When an ordered monolayer of the alkyne C12H5F17 (R-C≡CH → RCC* + ½ H2, R = 1H,1H,2H,2H-perfluorodecyl) on bare W(110) substrate (Γ = 3.54 molecules nm⁻², 1/cell) is calculated with optB88-vdW on rev-vdW-DF2 geometries (remark: this kind of calculation missed its lab check; such changes were mostly too negative; noisy by about 0.05 eV), the work-function modification Δϕ due to the coating is 0.62 eV.
When amorphous Ru50Ta50 with one Ru atom replaced by Ge (mean across local environments, one per site) is calculated with RPBE on r²SCAN geometries (remark: not checked against measurements; a learned potential made the glass; only 1 site gave a value; sites were chosen for an easy hop of the host's atom), the energy gained on bringing a Ru vacancy from far away to a neighbouring site is 0.22 eV and the energy barrier for hopping into an adjacent Ru vacancy is 0.89 eV.
When the complex formed by a hafnium vacancy defect and silicon substituting for hafnium in baddeleyite-type HfO2 (charge -3, spin 1/2, about C1 symmetry, nucleus: Hf with 7 O at 2.02 to 2.26 Å, 3.65 Å from the atom with the most spin) is calculated with r²SCAN on HSE06 geometries, the net spin within the atom's Voronoi cell is 0.000 electrons.
When CHCCHC* → CHCCC* + H* on the Al-terminated θ-CuAl2(001) surface is calculated with harmonic transition-state theory on RPBE//rev-vdW-DF2 (remark: the surface itself rearranges), the log₁₀ of the forward rate constant kf (s⁻¹) at 200 °C is 2.6, the log₁₀ of the forward rate constant kf (s⁻¹) at 300 °C is 4.6 and the log₁₀ of the forward rate constant kf (s⁻¹) at 400 °C is 5.9.